| Formula | Symmetry | Case | Method | Remark | Lowest Γ-point phonon frequency excluding acoustic modes (imaginary reported as negative) [1/cm] |
|---|---|---|---|---|---|
| MoCo<sub>2</sub> | Cmcm | under 10 GPa pressure | MACE-MPA-0 (machine-learned potential) | - | 104.9 |
| NiGe<sub>3</sub>Se<sub>2</sub>Te<sub>2</sub> | Cm | - | PBEsol | - | 56.76 |
| Y4In3GaSe2 | Pm | +0.8% uniaxial strain along [010] | r2SCAN | - | 57.32 |
| Mo2C | R-3m | - | GAM | - | 171.7 |
| Mn<sub>5</sub>Ru | Cmmm | - | PBEsol | doubtful | 148.8 |
| LuMoO<sub>4</sub>Br | P-1 | ε_[001] = -1.6%, uniaxial | HSE06 | - | 46.94 |
| ZB indium phosphide | - | under biaxial strain of +1% in the (110) plane | GFN1-xTB (tight binding) | - | 324.3 |
| AgCuF<sub>6</sub> | R-3 | - | PBEsol | - | 86.40 |